DFT results

lone W adatom on the Mn-alloyed Al(111) surface, with Mn in 25% of top-layer sites by transition-state theory on RPBE (remark: not checked against measurements; the search for paths was incomplete; a lower site may have been missed; the adatom is metastable, as it's lower once it enters or rearranges the surface; the adatom is partly embedded, or the surface buckles under it; the added element's arrangement is assumed; the prefactor is assumed, and may be tenfold off) -> rate per path of exchange with a surface atom (25 °C) 4.2e+07 s⁻¹, rate per path of exchange with a surface atom (100 °C) 5.7e+08 s⁻¹, rate per path of exchange with a surface atom (250 °C) 1.2e+10 s⁻¹, rate per path of exchange with a surface atom (400 °C) 7.2e+10 s⁻¹
a single W adatom on Cu(110) under 3% of biaxial compression by transition-state theory on RPBE with r²SCAN+rVV10's prefactor (remark: not checked against measurements; the adatom is metastable, as it's lower once it enters or rearranges the surface; the adatom is partly embedded, or the surface buckles under it; the prefactor is assumed, and may be tenfold off) -> rate per path of exchange with a surface atom (25 °C) 1.1e+10 s⁻¹, rate per path of exchange with a surface atom (100 °C) 3.9e+10 s⁻¹, rate per path of exchange with a surface atom (250 °C) 1.7e+11 s⁻¹